Simulation summary

Calculations on the reaction Ru(hfac)2(CO)2(g) + CH3CH2OH(g) → Ru(s) + 2 Hhfac(g) + CH3CHO(g) + 2 CO(g) (Hhfac: hexafluoroacetylacetone (enol), hfac: hexafluoroacetylacetonate) with RPBE//rev-vdW-DF2 (remark: this method missed its lab check, putting depositions too far uphill) yield an electronic reaction energy of 2.14 eV, a reaction free energy with each gas at 1 bar (200 °C) of -0.63 eV, a reaction free energy with each gas at 1 bar (300 °C) of -1.15 eV and a reaction free energy with each gas at 1 bar (400 °C) of -1.66 eV.

With RPBE//rev-vdW-DF2, we obtain for the reaction Sc(N(CH3)2)3(g) + 3/2 Si2Cl6(g) → ScSi(s) + 2 SiCl4(g) + 3 CH3NCH2(g) + H2(g) + HCl(g) (remark: this method missed its lab check, putting depositions too far uphill) an electronic reaction energy of 2.93 eV, a reaction free energy with each gas at 1 bar (200 °C) of -0.45 eV, a reaction free energy with each gas at 1 bar (300 °C) of -1.04 eV and a reaction free energy with each gas at 1 bar (400 °C) of -1.64 eV.